First-principles data

β-Si3N4(0001) substrate with 6.0 OH sites/nm² and 6.0 NH sites/nm², ordered monolayer of the silanetriol C6H8O3Si (O-H* + R-Si(OH)3 → O-Si(OH)2R* + H2O, R = phenyl), areal density 2 nm⁻², 1-molecule supercell / rev-vdW-DF2 (remark: this kind of calculation missed its lab check; the silanes aren't cross-linked) / monolayer thickness d between the uppermost atoms of the uncoated substrate and of the molecules, neglecting H 4.0 angstrom
pristine (0001) facet of Co, ordered monolayer of the phosphonic acid C12H27O3P (R-PO(OH)2 → RPO3* + H2, R = dodecyl), areal density 3.81 nm⁻², 1-molecule supercell / rev-vdW-DF2 (remark: this kind of calculation missed its lab check) / monolayer thickness d between the uppermost atoms of the uncoated substrate and of the molecules, neglecting H 13.8 angstrom
adsorbate-free α-Al2O3(0001), ordered monolayer of the phosphonic acid C12H24F3O3P (R-PO(OH)2 → RPO3H* + H*, R = 12,12,12-trifluorododecyl, H* on a surface anion), areal density 2.56 nm⁻², 1-molecule supercell / rev-vdW-DF2 (remark: this kind of calculation missed its lab check; protons moved, so the layer isn't quite the equation's product; includes a rearrangement of the surface) / monolayer thickness d between the uppermost atoms of the uncoated substrate and of the molecules, neglecting H 12.1 angstrom
bare monoclinic WO3(001), ordered monolayer of the carboxylic acid C12H24O2 (R-COOH → RCOO* + H*, R = undecyl, H* on a surface anion), 1.84 molecules per nm², 1 per cell / rev-vdW-DF2 (remark: this kind of calculation missed its lab check; protons moved, so the layer isn't quite the equation's product) / monolayer thickness d between the uppermost atoms of the uncoated substrate and of the molecules, neglecting H 5.9 angstrom
pristine (110) facet of W, ordered monolayer of the amine C10H6F17N (R-NH2 → RNH2*, R = 1H,1H,2H,2H-perfluorodecyl), areal density 2.36 nm⁻², 1-molecule supercell / rev-vdW-DF2 (remark: this kind of calculation missed its lab check) / monolayer thickness d between the uppermost atoms of the uncoated substrate and of the molecules, neglecting H 10.9 angstrom
pristine m-ZrO2(-111), ordered monolayer of the carboxylic acid C9H18O2 (R-COOH → RCOO* + H*, R = octyl, H* on a surface anion), areal density 4.51 nm⁻², 2-molecule supercell / rev-vdW-DF2 (remark: this kind of calculation missed its lab check) / monolayer thickness d between the uppermost atoms of the uncoated substrate and of the molecules, neglecting H 9.4 angstrom
pristine (100) face of TiN, ordered monolayer of the phosphonic acid C6H7O3P (R-PO(OH)2 → RPO3H* + ½ H2, R = phenyl), areal density 3.2 nm⁻², 2-molecule supercell / rev-vdW-DF2 (remark: this kind of calculation missed its lab check) / monolayer thickness d between the uppermost atoms of the uncoated substrate and of the molecules, neglecting H 6.3 angstrom
pristine (111) facet of Cu, ordered monolayer of the alkyne C6H10 (R-C≡CH → RCC* + ½ H2, R = butyl), areal density 4.55 nm⁻², 1-molecule supercell / rev-vdW-DF2 (remark: this kind of calculation missed its lab check) / monolayer thickness d between the uppermost atoms of the uncoated substrate and of the molecules, neglecting H 6.1 angstrom
pristine (110) facet of Ta, ordered monolayer of the carboxylic acid C5H10O2 (R-COOH → RCOO* + ½ H2, R = butyl), areal density 4.35 nm⁻², 1-molecule supercell / rev-vdW-DF2 (remark: this kind of calculation missed its lab check; a carboxylate has bent over, and binds through its carbon too) / monolayer thickness d between the uppermost atoms of the uncoated substrate and of the molecules, neglecting H 5.8 angstrom
pristine (110) facet of Mo, ordered monolayer of the carboxylic acid C5H10O2 (R-COOH → RCOO* + ½ H2, R = butyl), areal density 4.09 nm⁻², 2-molecule supercell / rev-vdW-DF2 (remark: this kind of calculation missed its lab check; a carboxylate has bent over, and binds through its carbon too) / monolayer thickness d between the uppermost atoms of the uncoated substrate and of the molecules, neglecting H 5.5 angstrom
pristine (111) facet of Ag, ordered monolayer of the phosphonic acid C8H19O3P (R-PO(OH)2 → RPO3H* + ½ H2, R = octyl), areal density 4.63 nm⁻², 1-molecule supercell / rev-vdW-DF2 (remark: this kind of calculation missed its lab check) / monolayer thickness d between the uppermost atoms of the uncoated substrate and of the molecules, neglecting H 11.3 angstrom
pristine (111) facet of Rh, ordered monolayer of the thiol C8H18S (R-SH → RS* + ½ H2, R = octyl), areal density 5.36 nm⁻², 1-molecule supercell / rev-vdW-DF2 (remark: this kind of calculation missed its lab check) / monolayer thickness d between the uppermost atoms of the uncoated substrate and of the molecules, neglecting H 12.2 angstrom
pristine (0001) facet of Ru, ordered monolayer of the carboxylic acid C12H24O3 (R-COOH → RCOO* + ½ H2, R = 11-hydroxyundecyl), areal density 3.97 nm⁻², 1-molecule supercell / rev-vdW-DF2 (remark: this kind of calculation missed its lab check) / monolayer thickness d between the uppermost atoms of the uncoated substrate and of the molecules, neglecting H 12.7 angstrom
bare (101)-oriented anatase TiO2 substrate, ordered monolayer of the carboxylic acid C7H6O2 (R-COOH → RCOO* + H*, R = phenyl, H* on a surface anion), areal density 2.58 nm⁻², 1-molecule supercell / rev-vdW-DF2 (remark: this kind of calculation missed its lab check) / monolayer thickness d between the uppermost atoms of the uncoated substrate and of the molecules, neglecting H 4.5 angstrom
(0001)-oriented alpha-quartz SiO2 substrate with 9.7 geminal surface hydroxyls per nm², ordered monolayer of the aminosilane C15H35NSi (O-H* + R-SiMe2(NMe2) → O-SiMe2R* + HNMe2, R = undecyl), areal density 3.25 nm⁻², 2-molecule supercell / rev-vdW-DF2 (remark: this kind of calculation missed its lab check) / monolayer thickness d between the uppermost atoms of the uncoated substrate and of the molecules, neglecting H 10.8 angstrom
pristine m-HfO2(001), ordered monolayer of the thiol C12H23F3S (R-SH → RS* + H*, R = 12,12,12-trifluorododecyl, H* on a surface anion), areal density 3.79 nm⁻², 1-molecule supercell / rev-vdW-DF2 (remark: this kind of calculation missed its lab check) / monolayer thickness d between the uppermost atoms of the uncoated substrate and of the molecules, neglecting H 12.3 angstrom
pristine (10-10) face of GaN, ordered monolayer of the thiol C12H26S (R-SH → RS* + H*, R = dodecyl, H* on a surface anion), areal density 4.06 nm⁻², 2-molecule supercell / rev-vdW-DF2 (remark: this kind of calculation missed its lab check) / monolayer thickness d between the uppermost atoms of the uncoated substrate and of the molecules, neglecting H 12.8 angstrom
pristine (111) facet of Au, ordered monolayer of the phosphonic acid C10H6F17O3P (R-PO(OH)2 → RPO3H* + ½ H2, R = 1H,1H,2H,2H-perfluorodecyl), areal density 3.43 nm⁻², 1-molecule supercell / rev-vdW-DF2 (remark: this kind of calculation missed its lab check; without the herringbone reconstruction) / monolayer thickness d between the uppermost atoms of the uncoated substrate and of the molecules, neglecting H 15.0 angstrom
Ge(100)-(2×1):H with one H per dimer Ge, ordered monolayer of the alkene C4H8 (Ge-H* + R-CH=CH2 → Ge-CH2CH2R*, R = ethyl), areal density 3.13 nm⁻², 1-molecule supercell / rev-vdW-DF2 (remark: this kind of calculation missed its lab check) / monolayer thickness d between the uppermost atoms of the uncoated substrate and of the molecules, neglecting H 3.9 angstrom
pristine (111) face of Cu2O, ordered monolayer of the alcohol C10H5F17O (R-OH → RO* + H*, R = 1H,1H,2H,2H-perfluorodecyl, H* on a surface anion), areal density 3.23 nm⁻², 1-molecule supercell / rev-vdW-DF2 (remark: this kind of calculation missed its lab check; a non-stoichiometric surface may be more stable; protons moved, so the layer isn't quite the equation's product; includes a rearrangement of the surface) / monolayer thickness d between the uppermost atoms of the uncoated substrate and of the molecules, neglecting H 11.9 angstrom